| Formula | Space group | Case | Method | D(E) averaged from about 0.4 eV below to about 0.4 eV above EF [states/eV per atom] |
|---|---|---|---|---|
| Pt7Ag | Fm-3m | neutral missing platinum atom (V_{Pt}) (next to 2 Ag and 10 Pt), 32-atom cell | revTPSS | 1.204 |
| IrPd3Ge2Si2 | Pm | - | revTPSS | 0.262 |
| Ba2CuO3 | Immm | - | LDA | 0.129 |
| NiAl3 | Pmmm | neutral nickel-on-aluminum antisite (Ni_{Al}) (next to 10 Al and 2 Ni), 32-atom cell | AM05 | 0.394 |